According to DFT (PBEsol), the neutral point defect V_Sc (8-fold site) in BiSc₄As₂ in P2₁/m (28-atom cell) has an electronic density of states near the Fermi level (within about 0.4 eV) of 0.656 states/eV per atom.
At the TM level, the (11-20) surface of BiGaTeO6 in P312 (7.8 Å film) (remark: doubtful: it includes the strain energy of another functional's geometry) shows a γ_surf of 1.27 J m⁻².
According to r2SCAN meta-GGA, calcium carbonate-IIIb in P1̄ has a computed width of the largest electronic gap close to E_F of 5.747 eV and a computed E_gap (HOMO-LUMO) of 5.747 eV.
According to DFT-LDA, the point defect S_N (site 2 of 6) in AlIn₂N₃ in P3m1 (1 in 18) (remark: doubtful: it includes the strain energy of another functional's geometry) has a substitutional energy of 0.79 eV.
At the HSE06 hybrid DFT level, Ga₅InMg₆ in C2/m (remark: doubtful: it includes the strain energy of another functional's geometry) shows a formation energy from the elements of -0.12 eV per atom.
According to r2SCAN+D3(BJ), AlGa₅InSb₇ in Cm (far pair) has an energy change ΔE on forming the pair from isolated defects of -0.018 eV.
At the DFT (PBEsol) level, a (110) slab of AuNiTi₂ in P4mm (8.9 Å film) shows a work function φ of 4.48 eV.
At the r2SCAN+SOC level, Ag₂Au₂La in I4/mmm shows a V/N of 22.0 Å^3/atom.
According to HSE06+D3(BJ), the neutral point defect Hfᵢ in ordered Hf₀.₅Zr₀.₅SSe in P2/m (24-atom cell, from the pure elements) (remark: doubtful: it includes the strain energy of another functional's geometry) has a formation enthalpy of -1.43 eV.
At the PBEsol+DMFT level, the point defect Y_Ru in layered perovskite distrontium ruthenate (1 in 5) shows a long-time d-shell moment in the paramagnet (maximum over sites) of 1.299 μB and a max. instantaneous d moment of 1.951 μB.
According to DFT (PBEsol), the (10-10) surface of SrMgPd2 in R-3m (7.8 Å film) has a γ_surf of 1.00 J m⁻².
According to HSE06 hybrid DFT, a sheet of HfNAt has a conduction band minimum below the vacuum level of 3.61 eV.
At the HSE06 hybrid DFT level, a (101) slab of Sn₃Nb₄ in I4/mmm (10.6 Å film) shows a work function φ of 3.63 eV.
At the r2SCAN+rVV10 level, the point defect Co_Ag in orthorhombic silver aluminum oxide (1 in 8) (remark: doubtful: the moment doesn't fit the electron count, so bands are partly filled on this k-mesh) shows a net spin magnetisation per cell of 2.963 μB and a largest local spin magnetic moment μ_spin of 2.557 μB.
According to r2SCAN meta-GGA, a (101̄0) slab of Ti₃Zr₃Ge₂Si in P6̄2m (6.1 Å film) has an electronic density of states near the Fermi level (within about 0.2 eV) of 1.228 states/eV per atom.
At the PBEsol+DMFT level, CoPt3 in Pm-3m shows a long-time d-shell moment in the paramagnet (maximum over sites) of 1.673 μB and a max. instantaneous d moment of 1.951 μB.
According to vdW-DF-C09, Cl substituting for O (site 2 of 8) in MgNb3O8 in Cm (4.17% Cl) (remark: doubtful: the cells may differ in a second way, such as a distortion that only some of them made, so their differences needn't come from the stated change) has an electronic density of states near the Fermi level (within about 0.4 eV) of 0.204 states/eV per atom.
At the DFT (PBEsol) level, the point defect Mg_Zn in ZnFe₄Ti in F4̄3m (1 in 4) (remark: doubtful) shows a substitutional energy of 0.19 eV.
Experimentally, BeO (P63mc) has an electron affinity of 1.5 eV. According to HSE06 hybrid DFT, a (110) slab of zinc-blende beryllia (13.4 Å film) has a conduction band minimum below the vacuum level of 0.98 eV.
At the r2SCAN+rVV10 level, a neutral Ta-on-W antisite (next to 1 S and 5 Se) in TaW3S3Se5 in Cm (24-atom cell, from the pure elements) shows a formation enthalpy of -0.76 eV.
At the HSE06 hybrid DFT level, the neutral point defect Ruᵢ in Al₆Ru₅ in C2/m (33-atom cell, Al-rich) (remark: doubtful: it includes the strain energy of another functional's geometry) shows a formation enthalpy of 0.00 eV.
At the r2SCAN meta-GGA level, a (110) slab of Pd₂RhV₂ in I4/mmm (3.8 Å film) shows a work function φ of 4.70 eV.
According to rev-vdW-DF2, MnTe₄ in P4/mcc (remark: not the ground state) has a V/N of 28.1 Å^3/atom.
According to EAM (force field), Fe2Co3Ni2 in R3m has a VRH shear modulus G of 55.48 GPa, an E_Hill of 149.0 GPa, a single-crystal elastic constant C11 of 274.9 GPa, a single-crystal elastic constant C12 of 117.0 GPa, a single-crystal elastic constant C13 of 85.53 GPa and a single-crystal elastic constant C33 of 297.9 GPa.
According to DD-r2SCANH, the neutral point defect V_Pb (site 4 of 5) in CdPb₅S₃Se₃ in Pmm2 (24-atom cell) has a computed width of the largest electronic gap close to E_F of 0.955 eV and a computed E_gap (HOMO-LUMO) of 0.000 eV.
At the PET-MAD-S 1.6 (machine-learned potential) level, PbPd₂ in Pnma shows a VRH shear modulus G of 18.45 GPa, an E_Hill of 52.12 GPa, a max. Γ phonon freq. (computed cell) of 154.0 1/cm, a VRH Poisson's ratio of 0.412, a longitudinal wave speed c_L in a polycrystal of 3.104 km s⁻¹ and a polycrystalline transverse sound velocity of 1.198 km s⁻¹.
At the HSE06 hybrid DFT level, the point defect Ti_Nb in Au₂Nb in P6/mmm (1 in 9) shows an electronic density of states near the Fermi level (within about 0.4 eV) of 0.266 states/eV per atom.
According to HSE12s, RhPt2B in Pmmn has an electronic density of states near the Fermi level (within about 0.4 eV) of 0.470 states/eV per atom.
At the HSE06 hybrid DFT level, a neutral Sr vacancy in SrCoSi in P4/nmm (24-atom cell, from the pure elements) (remark: doubtful: it includes the strain energy of another functional's geometry) shows a formation enthalpy of 2.50 eV.
According to PET-MAD-S 1.6 (machine-learned potential), the neutral point defect V_Ti in Ta₃Ti₂Ge₃ in P6₃/mcm (32-atom cell, from the pure elements) has a formation enthalpy of 2.11 eV.
At the PET-OMat-S (machine-learned potential) level, HfFe₂F₈ in I4̄2m shows a VRH shear modulus G of 30.05 GPa, an E_Hill of 82.35 GPa, a single-crystal elastic constant C11 of 134.1 GPa, a single-crystal elastic constant C12 of 84.67 GPa, a single-crystal elastic constant C13 of 85.37 GPa and a single-crystal elastic constant C33 of 181.9 GPa.
According to DFT (PBEsol), V2W3CN4 in Amm2 has an electronic density of states near the Fermi level (within about 0.4 eV) of 0.363 states/eV per atom.